Simulation summary

At the DFT-PBEsol level, tetragonal IrAlO4 (space group I4_1md, #109) shows a refractive index at 589 nm of 2.250 and a refractive index at 193 nm of 2.462.

At the DFT-PBEsol level, monoclinic Cu2AgAsSeS3 (space group Cm, #8) shows a refractive index at 589 nm of 3.369, a refractive index at 193 nm of 2.277 and an extinction coefficient at 193 nm of 1.812.

At the DFT-HSE06 level, tetragonal Pb4HgSeTe4 (space group I4/mmm, #139) (remark: doubtful) shows a refractive index at 589 nm of 5.875.

At the DFT-r2SCAN level, tetragonal Ba3SrNi2As2O12 (space group P-4m2, #115) (remark: doubtful: a missing or small moment may come from starting with too little spin, or none) shows a refractive index at 589 nm of 1.227, an extinction coefficient at 589 nm of 1.949, a refractive index at 193 nm of 1.855 and an extinction coefficient at 193 nm of 0.149.

At the DFT-r2SCAN level, orthorhombic Au6ZnGa (space group Pmmm, #47) shows a refractive index at 589 nm of 1.084, a refractive index at 193 nm of 1.524 and an extinction coefficient at 193 nm of 1.623.

At the DFT-r2SCAN level, CuAu-type NbIr (-1% uniaxial strain along [001]) (remark: doubtful: two programs disagree under PBEsol) shows a refractive index at 589 nm of 4.793 and an extinction coefficient at 589 nm of 2.955.

According to DFT-PBEsol, WSn2O6 (space group P42/mnm) has a refractive index at 589 nm of 1.008, a refractive index at 193 nm of 1.724 and an extinction coefficient at 193 nm of 1.020.

According to rev-vdW-DF2, Pb3CdSe4 (space group Amm2) (at 4 GPa) (remark: doubtful) has a refractive index at 589 nm of 4.947 and an extinction coefficient at 589 nm of 2.515.

According to DFT-r2SCAN, rhombohedral CuNbSe3 (space group R-3, #148) (remark: doubtful: two programs disagree under PBEsol) has a refractive index at 589 nm of 2.696.

At the DFT-r2SCAN level, V6GePb (space group Pm-3) (at 6 GPa) (remark: doubtful: two programs disagree under PBEsol) shows a refractive index at 589 nm of 3.358 and an extinction coefficient at 589 nm of 3.811.